{"compound": "tysonite-type bismuth trifluoride", "method": "r2SCAN", "density of states effective mass for electrons [m_0]": 6.1, "Nc at room temperature [cm^-3]": 3.8e+20, "energy separation between the two lowest conduction bands [eV]": 0.00, "hole effective mass [m_0]": 4.9, "valence band DOS mass [m_0]": 13, "NV (300 K) [cm^-3]": 1.1e+21}